{"formula": "Si(100)-(2×1), with one NH2 and one H on each dimer, and every NH2 on the same side of the row", "case": "recoil ejection of H from the surface, one trajectory with 5.447 eV imparted along the outward normal to the topmost atom, H, held to the surface by 1 H-N bond, 1.18 nm² surface cell at 0 K", "xc": "r2SCAN molecular dynamics", "kinetic energy of the hydrogen atom's motion normal to the surface at 1.76 fs into the trajectory [eV]": 3.74, "kinetic energy of the hydrogen atom's motion normal to the surface at 4.1 fs into the trajectory [eV]": 1.35, "kinetic energy of the hydrogen atom's motion normal to the surface at 8.45 fs into the trajectory [eV]": 0.35, "kinetic energy of the hydrogen atom's motion normal to the surface at 14.72 fs into the trajectory [eV]": 0.33, "kinetic energy of the hydrogen atom's motion normal to the surface at 21.06 fs into the trajectory [eV]": 0.32}
{"formula": "(2×1)-reconstructed Si₀.₅Ge₀.₅(100) surface with every dimer atom capped by a single H", "case": "recoil ejection of H from the surface, one trajectory with 3.324 eV imparted along the outward normal to the topmost atom, H, held to the surface by 1 H-Ge bond, 1.22 nm² surface cell at 0 K", "xc": "r2SCAN molecular dynamics", "kinetic energy of the hydrogen atom's motion normal to the surface at 2.26 fs into the trajectory [eV]": 2.32, "kinetic energy of the hydrogen atom's motion normal to the surface at 5.23 fs into the trajectory [eV]": 1.05, "kinetic energy of the hydrogen atom's motion normal to the surface at 9.63 fs into the trajectory [eV]": 0.48, "kinetic energy of the hydrogen atom's motion normal to the surface at 15.85 fs into the trajectory [eV]": 0.24}
{"formula": "α-cristobalite SiO2(101) with 4.9 Si-H per nm²", "case": "recoil ejection of H from the surface, one trajectory with 4.518 eV imparted along the outward normal to the topmost atom, H, held to the surface by 1 H-Si bond, 1.63 nm² surface cell at 0 K", "xc": "r2SCAN molecular dynamics", "kinetic energy of the hydrogen atom's motion normal to the surface at 1.93 fs into the trajectory [eV]": 3.25, "kinetic energy of the hydrogen atom's motion normal to the surface at 4.42 fs into the trajectory [eV]": 1.54, "kinetic energy of the hydrogen atom's motion normal to the surface at 8.16 fs into the trajectory [eV]": 0.65, "kinetic energy of the hydrogen atom's motion normal to the surface at 13.55 fs into the trajectory [eV]": 0.31}
{"formula": "molybdenum (110) (clean starting surface, added hydrogen coverage 4.8 nm⁻²)", "case": "recoil ejection of H from the surface, T = 0 K, cell area A = 0.84 nm², E_recoil = 3.246 eV, outward and ⊥ surface, outermost H bound to 3 substrate Mo atoms, single trajectory", "xc": "r2SCAN molecular dynamics", "kinetic energy of the hydrogen atom's motion normal to the surface at 2.22 fs into the trajectory [eV]": 2.74, "kinetic energy of the hydrogen atom's motion normal to the surface at 4.79 fs into the trajectory [eV]": 1.73, "kinetic energy of the hydrogen atom's motion normal to the surface at 7.56 fs into the trajectory [eV]": 0.93, "kinetic energy of the hydrogen atom's motion normal to the surface at 12.47 fs into the trajectory [eV]": 0.39, "kinetic energy of the hydrogen atom's motion normal to the surface at 19.79 fs into the trajectory [eV]": 0.19}